Task: estimate the r²SCAN+rVV10 result for α-quartz SiO2(10-10) with 7.6 vicinal silanols per nm², after adsorbing 0.8 HCl per nm² (1.31 nm^2 surface supercell) (remark: from a provisional projection).
Answer: mean ICOHP per Cl-H bond, added Cl with 1 H neighbors -7.34 eV and ICOBI-derived mean bond order of Cl–H bonds formed by added Cl having 1 H in the first coordination shell 0.78